Computed values

## tetragonal SnO2(100)/monoclinic ZnWO4(010) interface
r2SCAN+rVV10 with HSE06 band edges results
valence offset (film less substrate): 0.0146 eV
conduction offset (film less substrate): -1.48 eV

## Fm-3m BaF2(111) on P21/c Ba2Bi2O5(10-1)
r2SCAN+rVV10 with HSE06 band edges results
valence offset (film less substrate): -3.80 eV
conduction offset (film less substrate): 2.31 eV

## cubic NaF(100)/tetragonal KAlF4(001) interface
r2SCAN+rVV10 with HSE06 band edges results
valence offset (film less substrate): 0.237 eV
conduction offset (film less substrate): -0.625 eV

## cubic GaP(110)/trigonal Ho2O2Se(01-11) interface
r2SCAN+rVV10 with HSE06 band edges results
remark: 4f levels left out
valence offset (film less substrate): 0.735 eV
conduction offset (film less substrate): -0.0156 eV

## cubic ZrO2(110)/triclinic HfZrO4(001) [baddeleyite (001)] interface
r2SCAN+rVV10 with HSE06 band edges results
valence offset (film less substrate): 0.0393 eV
conduction offset (film less substrate): -0.334 eV

## cubic InSb(100)/cubic NaI(100) interface
r2SCAN+rVV10 with HSE06 band edges results
valence offset (film less substrate): 2.61 eV
conduction offset (film less substrate): -1.77 eV

## trigonal MgBr2(0001)/tetragonal HgCdTe2(100) [zincblende (110)] interface, coincidence cell 4
r2SCAN+rVV10 with HSE06 band edges results
valence offset (film less substrate): -2.66 eV
conduction offset (film less substrate): 2.37 eV

## cubic Ca2Ta2O7(100)/tetragonal HfO2(001) interface
r2SCAN+rVV10 with HSE06 band edges results
valence offset (film less substrate): 3.04 eV
conduction offset (film less substrate): 0.443 eV